Calculated properties

asymmetric Σ75 CSL boundary (3 -4 0)/(2 -11 10) (52.2°) with C solute atoms in BCC Mo, most stable arrangement found, 5.37 solute atoms per nm²
functional: PBEsol + Landauer transport
remark: the same calculation in r2SCAN missed its lab check on pure metals' clean boundaries
solute contribution to the specific grain boundary resistance: 0.206 fΩ m²
specific resistance: 1.11 fΩ m²
mean probability of electron backscattering into the (3 -4 0) grain for incidence from that grain: 57.8 %
mean probability of electron backscattering into the (2 -11 10) grain for incidence from that grain: 57.2 %
ballistic Landauer conductance per unit area: 0.5168 ×10¹⁵ S/m²

RhGa3 (Cmcm, no. 63), at the r2SCAN equilibrium geometry, lattice constants ordered a < c < b
functional: GGA-PBEsol
average Fermi velocity: 6.18 ×10⁵ m/s

bare TiN(100) surface, reaction [C2H6N]* + Ru(chd)(CO)3 → [C2H6N]Ru(chd)(CO)2* + CO (Ru(chd)(CO)3 = tricarbonyl(1,3-cyclohexadiene)ruthenium) at a full inhibitor layer of bis(dimethylamino)dimethylsilane (bound by SiMe2(NMe2)2 → SiC4H12N* + C2H6N*; 1.1 per nm²), 1.78 nm² periodic slab, gas held at 10 Pa
functional: transition-state theory on optB88-vdW//r2SCAN+rVV10
remark: not checked against measurements; a spectator ligand has slipped on or left its metal; from a constrained structure, not a true saddle; its electronic state is in doubt; the true top may be higher; with estimated vibrations
log10 of the net turnover frequency in s⁻¹ at 150 °C, neglecting competing reactions: -18.8
log10 of the net turnover frequency in s⁻¹ at 250 °C, neglecting competing reactions: -15.8
log10 of the net turnover frequency in s⁻¹ at 350 °C, neglecting competing reactions: -13.7

fluorinated bixbyite In2O3(111), with 10.1 F per nm², etch step *InF4 + *O + HF(g) + HF(g) → *InF4-F + *O-H + HF(g) (HF splitting its H-F bond over InF4 and O, with a second HF as the proton's relay), 1.78 nm² cell
functional: RPBE//r2SCAN+rVV10
remark: not checked against measurements; the surface has many forms, and lower ones may exist
overall reaction energy, separated reactants to separated products: -0.21 eV
reaction energy to the adsorbed products, referenced to the separated reactants, excluding desorption: -0.76 eV
desorption energy of the gaseous reaction product: 0.54 eV

BaCu4As2 (R-3m, no. 166), r²SCAN geometry
functional: r2SCAN+SOC
product of bulk resistivity and electron mean free path for current along a, with constant mean free path: 29.7 ×10⁻¹⁶ Ω m²
(ρ₀λ)_c, constant mean free path: 42.6 ×10⁻¹⁶ Ω m²
ρ×λ figure of merit (constant mean free path, from the isotropic average of the conductivity tensor): 33.0 ×10⁻¹⁶ Ω m²

the gas-phase dissociation FeCl3⁻ → FeCl2 + Cl⁻
functional: ωB97M-V//ωB97X-D3(BJ)
remark: not checked against measurements; unsure, as CCSD(T) disagrees
energy change on dissociation at 0 K: 2.88 eV

short-circuited TiC(111)/Hf0.5Zr0.5O2(001)/TiC(111) capacitor with a polar Pca2_1 film and C-terminated electrodes, 8 cation planes thick, ordered alloy, rock-salt TiC strained to fit the film, single domain, polarization counted from cubic fluorite, planes counted from the interface that the polarization points away from
functional: r2SCAN+rVV10
remark: not checked against measurements; an electrode reconstructed; an interface reacted
layer-projected DOS at the Fermi energy, cation layer 1: 0.057 per eV per cation
layer-projected DOS at the Fermi energy, cation layer 2: 0.0025 per eV per cation
layer-projected DOS at the Fermi energy, cation layer 3: 0.00021 per eV per cation
layer-projected DOS at the Fermi energy, cation layer 4: 1.1e-05 per eV per cation
layer-projected DOS at the Fermi energy, cation layer 5: 3e-05 per eV per cation
layer-projected DOS at the Fermi energy, cation layer 6: 0.00039 per eV per cation

atomic phosphorus adsorbed as a layer on Al/Ni-terminated NiAl(110), surface cell area 0.94 nm²
functional: rev-vdW-DF2
remark: not checked against measurements
average formation energy per adsorbate with respect to PH3 and H2 gases, 1.1 adsorbates/nm²: -1.07 eV
average formation energy per adsorbate with respect to PH3 and H2 gases, 4.3 adsorbates/nm²: -1.03 eV
average formation energy per adsorbate with respect to PH3 and H2 gases, 6.4 adsorbates/nm²: -0.91 eV
average formation energy per adsorbate with respect to PH3 and H2 gases, 8.5 adsorbates/nm²: -0.82 eV
average formation energy per adsorbate with respect to PH3 and H2 gases, 10.7 adsorbates/nm²: -0.72 eV
average formation energy per adsorbate with respect to PH3 and H2 gases, 12.8 adsorbates/nm²: -0.63 eV

reaction CFClI(g) → CClI(g) + F(g)
functional: r2SCAN-D4//ωB97X-D3(BJ)
remark: not checked against measurements
ΔE_diss(0 K): 4.44 eV

α-AlF3(01-12) with one added AlF3 unit, reaction Al(hfac)* + 2 F* → AlF2(hfac)(g) at the added Al atom (originally bonded to 5 F), 1.92 nm² cell
functional: rev-vdW-DF2//r2SCAN+rVV10
remark: not checked against measurements; a state may be metastable
energy to desorb the etch product: 2.46 eV

I in place of one Si atom 2.5 Å below the Si-terminated tetragonal MoSi2(112) surface
functional: rev-vdW-DF2
remark: metastable, as a structure with a displaced host atom lies lower
z(I) − z(top atoms of clean surface): -2.34 angstrom
Δr(I) relative to the lattice site: 0.14 angstrom
nearest I–Mo separation: 2.62 angstrom
nearest I–Si separation: 2.75 angstrom
q_Bader(I): -0.28 e
maximal displacement magnitude among host atoms: 0.54 angstrom

InP (F-43m), in shear on (111) along [11-2], other stresses relaxed
functional: r²SCAN
ΔV/V0 at shear strain γ = 1.4%: 0.0 %
ΔV/V0 at shear strain γ = 3.5%: -0.1 %
ΔV/V0 at shear strain γ = 7%: -0.2 %
ΔV/V0 at shear strain γ = 10.5%: -0.4 %
ΔV/V0 at shear strain γ = 14%: -0.6 %
ΔV/V0 at shear strain γ = 17.5%: -1.0 %

wurtzite GaN containing 4.17 at.% boron relative to total cations, unstressed, disorder represented by a single Ga46B2N48 quasirandom cell
functional: DFT-LDA
remark: not checked against measurements
ε11^S (static, ⊥ c): 9.79
εzz (static, z ∥ c) at constant strain: 10.76

w-ZnO, (0001)-oriented film, -2% biaxial strain
functional: GGA-PBEsol
remark: not checked against measurements
piezoelectric coupling coefficient kt^2: 4.3 %

fluorite-type ScH2 (Fm-3m), r2SCAN structure
functional: r2SCAN + Boltzmann transport with a constant mean free path
remark: this method missed its lab check
apparent charge-carrier density from the modulus of the mean Hall constant at 295 K: 44.2 ×10²² cm⁻³
Hall mobility per nm of mean free path at 295 K: 0.111 cm² V⁻¹ s⁻¹

gas-phase reaction C2H6 → C2H4 + H2
functional: ωB97M-V//PBE0-D3(BJ)
remark: not checked against measurements
reaction enthalpy ΔrH at T = 298 K: 142.3 kJ/mol